DFT results

formula  space group  theory  remark  result
LaTiNbO6  Pna21  r²SCAN  -  dNN(Ti–O) 1.86 Å; dNN(Nb–O) 1.87 Å; dNN(La–O) 2.47 Å
C16H26N2O7  P1  r2SCAN with spin–orbit coupling  -  VB spin splitting 0.00 meV; SOC-induced conduction-band spin splitting 0.00 meV
RuNiSr2O6  Fm-3m  r2SCAN+U  metallic, and in good metals electrons carry most of the heat  ratio of bulk modulus to shear modulus 2.09; speed of longitudinal sound waves 6.51 km/s; shear sound velocity 3.52 km/s; vm 3.93 km/s; θD 510 K; minimum phonon thermal conductivity 1.4 W/m·K
SnBeNa2Cl6  R3  HSE  -  calculated energy gap 4.9 eV
InNiNb  I4mm  r²SCAN  -  interband ε2 at 0.5 eV 41; interband ε2 at 0.75 eV 23; interband ε2 at 1 eV 23; interband ε2 at 1.25 eV 27; interband ε2 at 1.5 eV 21; interband ε2 at 2 eV 23
ErKO2  R-3m  r²SCAN  4f levels left out  calculated smallest direct band-gap energy Eg,dir 4.79 eV
YbSiO2(OH)2  P21/c  r2SCAN+rVV10  -  principal component of the electric field gradient at the silicon site 3.01 ×10²¹ V/m²; quadrupole asymmetry parameter for silicon 0.98
Ga6Pt4Ba  P-6m2  r²SCAN  -  principal component of the electric field gradient at the barium site -7.34 ×10²¹ V/m²; quadrupole asymmetry parameter for barium 0.00; size of the Ba NMR quadrupolar coupling CQ 41.9 MHz; maximum barium nuclear quadrupole resonance (NQR) frequency 21.0 MHz
Cu2GeSe4  I-42m  r²SCAN  -  real part of the relative permittivity at 633 nm 2.3; ε″(633 nm) 1.7
Bi2ZnCa  P4/nmm  r2SCAN+rVV10  -  unscreened free-carrier plasma energy ħω_p 4.63 eV; minimum principal-axis bare plasma energy ħω_p,min 1.17 eV; energy of the lowest-lying plasmon 13.57 eV; solar absorptivity of the opaque material 44 %; light transmittance τv of a 10 nm layer 22 %; width of the hyperbolic frequency range 0.80 eV
Al2Au8Mg  P-1  HSE  -  calculated energy gap 0.0 eV
IrTiZr  Imma  r²SCAN  -  elastic stiffness C11 247 GPa; elastic stiffness C12 86.2 GPa; elastic stiffness C13 165 GPa; elastic stiffness C22 385 GPa; elastic stiffness C23 127 GPa; elastic stiffness C33 296 GPa